Crystal, Symmetry, System, Functional, Remark, Result
Al2O3, R-3c, "F migration by the vacancy mechanism, corundum, on O's site, paired with a vacancy of O, charge +1", HSE06, At the highest saddle the closed shell isn't the lowest electronic state, 3D migration barrier 4.79 eV; highest saddle-point energy for solute jumps 4.56 eV
zinc-blende gallium(III) phosphide, -, "diffusion of interstitial Cu, singly positive", HSE06, -, 3D migration barrier 0.44 eV
zinc-blende indium(III) phosphide, -, "diffusion of interstitial C, net charge 0, unpaired electrons: 2", CCSD(T) embedded in RPA+, "If the spin changes on the way, to 0 unpaired electrons, the barrier in r2SCAN could be as low as 1.05 eV; If the spin changes on the way, to 0 unpaired electrons, the barrier in HSE06 could be as low as 1.12 eV; The region's orbitals weren't clearly set apart from the rest in both structures, so the two regions may not be alike; The program warned of embedding_orbital_count_uncertain", 3D migration barrier 1.26 eV
diamond-cubic germanium, Fd3̄m, "Ge vacancy hopping, path: the easiest", r²SCAN on a learned potential's paths, -, activation energy for migration 0.16 eV
orthorhombic MgGeN2, Pna21, "Mg migration by the interstitial mechanism, charge: 2, path: the easiest", HSE06 on a learned potential's paths, -, activation energy for migration 0.71 eV
rutile titania, -, "diffusion of interstitial Ta, net charge +5", r2SCAN, "r2SCAN's barrier changed by -0.34 eV from the smaller supercell to the larger, so it may not be converged in the cell's size; In r2SCAN another form that isn't compact lies up to 0.2 eV below the one that the barrier counts from", barrier to migration along the (0 0 1) plane 1.29 eV; upper limit of the migration energy for three-dimensional diffusion 1.58 eV
wurtzite gallium(III) nitride, -, "diffusion of interstitial P, triply positive", CCSD(T) embedded in RPA+, this method missed its lab check, hopping barrier within the (0 0 1) plane 1.18 eV
rhombohedral lithium metatantalate, -, "diffusion of interstitial B, triply positive", HSE06, -, [1 2 1̄] migration barrier 1.21 eV
MgO, -, "He migration by the interstitial mechanism, rock-salt, charge 0", r2SCAN, this method missed its lab check, 3D migration barrier 0.79 eV
zinc-blende aluminium arsenide, -, "As-vacancy-assisted migration of As-site Se, doubly positive", HSE06, "The guest and the vacancy have formal charges of one sign, so they may repel, and be kept together only by the definition", 3D migration barrier 2.39 eV; highest saddle-point energy for solute jumps 2.03 eV
zinc-blende gallium(III) antimonide, -, "diffusion of interstitial N, net charge 0, unpaired electrons: 1", RPA+ on HSE06's orbitals, "The search reached its limit of time before it had tried every likely hop, so a lower path is likelier than usual; The final single points moved r2SCAN's barrier by +0.23 eV, so it depends on the k-points, or on which electronic state a run finds; The program warned of lost_moment", 3D migration barrier 0.70 eV
GeO2, P3121, "Pd migration by the interstitial mechanism, α-quartz, charge 0", r2SCAN, -, [0 0 1] migration barrier 0.44 eV; upper limit of the migration energy for three-dimensional diffusion 0.93 eV